{"formula": "amorphous In-Ga-Zn oxide (In:Ga:Zn = 2:3:1)", "case": "Ga atom (neighbours O at 1.88, 1.90 and 1.90 Å; H at 1.53 Å; nearest metal Ga at 3.06 Å; 1.53 Å from the defect) at interstitial H (charge -1; as H on metal; nearest metals Ga at 1.5 Å, Ga at 2.4 Å, Ga at 2.8 Å, Ga at 3.1 Å and Ga at 3.3 Å)", "xc": "LAK on r2SCAN geometries", "remark": "such values missed their lab check; a learned potential made the glass; usually not the lowest form at this charge; includes a lasting rearrangement of the glass", "⁷¹Ga NMR quadrupolar coupling parameter C_Q [MHz]": -35.5, "EFG asymmetry parameter η": 0.43}
{"formula": "amorphous oxide of Ga and Zn in the atomic ratio 2:1", "case": "Ga atom (bonded to 4 O at 1.80 to 1.88 Å), defect-free quenched configuration #7", "xc": "DFT-r2SCAN", "remark": "such values missed their lab check; a learned potential made the glass", "⁷¹Ga NMR quadrupolar coupling parameter C_Q [MHz]": -9.7, "EFG asymmetry parameter η": 0.71}